First-principles data

r2SCAN predicts that monoclinic BiCu2SbSr2 in No. 12 has a mean separation ⟨d⟩ between bismuth and its 3 closest neighbors of 2.682 angstrom and a mean separation ⟨d⟩ between antimony and its 3 closest neighbors of 2.594 angstrom.

r2SCAN+D3(BJ)-ATM+SOC predicts that the (111) surface plane of cubic CIn2Y6 in No. 225 (thickness t = 16.8 Å) has a mean density of states in a window of roughly ±0.2 eV centred on EF of 0.690 states/eV per atom.